DFT results

We ran r2SCAN on a Zn atom (bonded to 4 O; 3.82 Å from the defect) at an O vacancy holding one H (charge +1; as H on metal; the missing O was bonded to 2 In, 1 Ga and 1 Zn; nearest metals In at 2.0 Å, In at 2.2 Å, Ga at 2.3 Å, Zn at 2.9 Å and Ga at 3.3 Å) in amorphous In-Ga-Zn-O (In:Ga:Zn = 3:1:2) (remark: not checked against measurements; a learned potential made the glass; without the cell's charged background, about 0.2 eV higher per unit of positive charge; with the core hole its sign may differ) and found that its initial-state Zn 1s binding-energy shift (relative to its element's mean in the defect-free film) is -0.18 eV and its initial-state Zn 1s binding-energy shift (relative to the same atom without the defect) is 0.26 eV. When perovskite NaTaO3 ((001) film at +3% biaxial strain, space group Cc, pseudocubic axes a ≤ b) is calculated with r2SCAN+rVV10 (remark: not checked against measurements), the mean polar displacement of Ta along a is 0.101 Å, the mean polar displacement of Ta along b is 0.101 Å and the mean polar displacement of Ta along c is 0.007 Å. When a C substitutional on N in beta-trisilicon tetranitride (N 2c site on the threefold axis, -1 charge state, free-carrier scattering neglected, defect concentration 1 × 10²⁰ cm⁻³, directionally averaged) is calculated with HSE06 (partly with r2SCAN force constants) + T-matrix and Boltzmann transport (remark: the same calculation in r2SCAN missed its lab check on dopants that give free carriers; the defect's scattering is probably a little low; the change in the bonds probably reaches beyond the atoms calculated; this method makes the pure crystal's conductivity far too high; a defect's relative effect may be much too large), the reduction of the lattice thermal conductivity at 300 K is 12 %. We ran r2SCAN molecular dynamics on the recoil ejection of Cl from the surface of initially adsorbate-free W(110) slab with Cl added at an areal density of 7.1 nm⁻² (outermost Cl atom with 3 Cl-W bonds to the surface, recoil along the outward surface normal, 0.85 nm² cell, 0 K) (remark: this method missed its lab check on differences between elements' cohesive energies; the fragment may still share charge with the slab where its flight was stopped) and found that its threshold recoil energy is 4.16 eV and its ratio of the threshold recoil energy to the frozen-atom removal energy is 1.03. We ran HSE06 on r2SCAN geometries on a Ga atom (bonded to 4 O; 2.98 Å from the defect) at an O vacancy (charge +2; the missing O was bonded to 1 Ga and 3 Zn; nearest metals Ga at 2.1 Å, Zn at 2.2 Å, Zn at 2.2 Å, Zn at 2.2 Å and Ga at 3.0 Å) in Ga-Zn-O in the amorphous phase (Ga:Zn at. ratio 1:1) (remark: such values missed their lab check; a learned potential made the glass; includes a lasting rearrangement of the glass) and found that its quadrupole coupling C_Q of ⁷¹Ga is 12.4 MHz. When an O vacancy near the interface of orthorhombic Hf0.5Zr0.5O2(100) on amorphous SiO2 (1.8 Å into the amorphous SiO2 from interface 1, total charge 0, reaction: Si-Si + a free H atom → Si• + H-Si, or a bridge of H) is calculated with HISS (remark: one path at one site in one model; an end point may not be fully relaxed; may include a change elsewhere in the stack; the path dips below its end; not checked against measurements), the reverse barrier is 0.51 eV and the reaction energy (final less initial state) is -0.45 eV. When a free-standing ZrO2 slab (parent phase: polar orthorhombic Pca21, orientation: (111), cation layers: 5) (P ∥ c, 4 HF(ads) per face, 46 Å² cell) is calculated with r2SCAN+rVV10 (remark: not checked against measurements), the mean bond length in cation layer 1 (counted from the polarization's positive face) is 2.130 Å, the mean bond length in cation layer 2 (counted from the polarization's positive face) is 2.142 Å, the mean bond length in cation layer 3 (counted from the polarization's positive face) is 2.140 Å, the mean bond length in cation layer 4 (counted from the polarization's positive face) is 2.139 Å and the mean bond length in cation layer 5 (counted from the polarization's positive face) is 2.117 Å. We ran transition-state theory on rev-vdW-DF2//r2SCAN+rVV10 on the reaction Co(CO)3(NO) → Co(CO)2(NO)* + CO on SiOCH model surface of methylated a-SiO2 (2.8 Si-CH3/nm², 1.4 OH/nm²) (supercell area 1.45 nm², p_gas = 10 Pa) (remark: this method missed its lab check on sticking probabilities; one patch of a glass that a learned potential made; the slab may have a lower form) and found that its Arrhenius activation energy of the reaction from the adsorbed state (250 °C) is 1.42 eV, its log10 of the rate constant of the reaction from the adsorbed state in s⁻¹ (250 °C) is -0.2, its log10 of the reverse rate constant in s⁻¹ (250 °C) is 9.3 and its log10 of the reaction probability per collision (250 °C) is -14.2.